When Sn substituting for Bi in a sheet of SiBiTe3 (1 in 6) is calculated with r2SCAN+rVV10 (remark: doubtful), the total spin moment per cell is 0.497 μB and the maximum local spin moment is 0.074 μB. When a neutral Sc vacancy (VSc) (14-fold site) in Sc3RuPt2 (P4/mmm) (pure-element reservoirs, 24-atom supercell) is calculated with HSE06 (remark: doubtful: it includes the strain energy of another functional's geometry), the defect formation enthalpy ΔHf is 4.06 eV.